Within HISS, C on Si's site near the interface of nitrided SiO2 on the polar faces of 4H-SiC (interface 1, nitrided SiO₂ against the Si face ((0001)) of 4H-SiC, 0.7 Å into the 4H-SiC) (remark: one site in one model; one charge is only metastable; the same calculation in HSE06 missed its lab check) is found to have a transition level above valence band of 4H-SiC (+2/+1) of -0.45 eV.